DFT results

Within HSE06 on r2SCAN geometries, an O atom (neighbours Ga at 1.86 Å (which has 4 O), Ga at 1.98 Å (5 O), In at 2.17 Å (6 O); 2.86 Å from the defect) at an O vacancy with one H 3.0 Å away (charge 0; as H on metal; the missing O was bonded to 3 Ga; the metals nearest to the vacant site are Ga at 1.6 Å, Ga at 1.8 Å, Ga at 2.2 Å, Ga at 3.5 Å and Ga at 3.5 Å) in amorphous In-Ga oxide (In:Ga = 1:5) (remark: not checked against measurements; a learned potential made the glass; this form is never the stable one in HSE06) is found to have a ¹⁷O Fermi contact term of -59.0 MHz, a ¹⁷O hyperfine tensor eigenvalue closest to zero of -40.0 MHz, a principal value of A(¹⁷O) with the second-largest magnitude of -41.0 MHz and a largest-magnitude ¹⁷O A-tensor principal component of -97.0 MHz.
An O atom (neighbours Ga at 1.84 Å (which has 4 O), Ga at 1.90 Å (4 O), Zn at 2.00 Å (4 O); 2.46 Å from the defect) at an O vacancy with one H 2.4 Å away (charge 0; as H on metal; the missing O was bonded to 1 Ga and 2 Zn; the metals nearest to the vacant site are Zn at 1.6 Å, Ga at 1.8 Å, Ga at 2.7 Å, Zn at 2.9 Å and Zn at 3.4 Å) in amorphous oxide with a metal composition of In:Ga:Zn = 1:3:6 was studied in HSE06 on r2SCAN geometries (remark: not checked against measurements; a learned potential made the glass; this form is never the stable one in HSE06), where its ¹⁷O Fermi contact term equals -34.8 MHz, its ¹⁷O hyperfine tensor eigenvalue closest to zero equals -27.0 MHz, its principal value of A(¹⁷O) with the second-largest magnitude equals -27.2 MHz and its largest-magnitude ¹⁷O A-tensor principal component equals -50.2 MHz.
Within HSE06 on r2SCAN geometries, an O atom (neighbours Ga at 1.83 Å (which has 3 O), Ga at 1.88 Å (4 O), Zn at 1.96 Å (4 O); 3.01 Å from the defect) at an O vacancy holding one H (charge 0; as H on metal; the missing O was bonded to 2 Ga and 1 Zn; nearest metals Zn at 1.7 Å, Ga at 2.1 Å, Ga at 2.1 Å, Ga at 3.4 Å and Zn at 3.4 Å) in amorphous ternary oxide containing gallium and zinc in a mole ratio of 1 to 2 (remark: not checked against measurements; a learned potential made the glass; it may ionize in a larger cell; this form is never the stable one in HSE06) is found to have a ¹⁷O Fermi contact term of -65.3 MHz, a ¹⁷O hyperfine tensor eigenvalue closest to zero of -57.3 MHz, a principal value of A(¹⁷O) with the second-largest magnitude of -57.5 MHz and a largest-magnitude ¹⁷O A-tensor principal component of -81.1 MHz.
An O atom (neighbours Ga at 1.91 Å (which has 5 O), Ga at 1.98 Å (4 O), Ga at 1.99 Å (6 O), Zn at 2.31 Å (5 O); 2.92 Å from the defect) at an O vacancy holding one H (charge 0; as H on metal; the missing O was bonded to 2 Ga; nearest metals Ga at 1.7 Å, Ga at 2.1 Å, Ga at 2.7 Å, Zn at 2.8 Å and Zn at 3.1 Å) in amorphous oxide with a metal composition of In:Ga:Zn = 1:4:1 was studied in LAK on r2SCAN geometries (remark: not checked against measurements; a learned potential made the glass; it may ionize in a larger cell; this form is never the stable one in HSE06), where its ¹⁷O Fermi contact term equals -52.3 MHz, its ¹⁷O hyperfine tensor eigenvalue closest to zero equals -42.0 MHz, its principal value of A(¹⁷O) with the second-largest magnitude equals -42.1 MHz and its largest-magnitude ¹⁷O A-tensor principal component equals -72.8 MHz.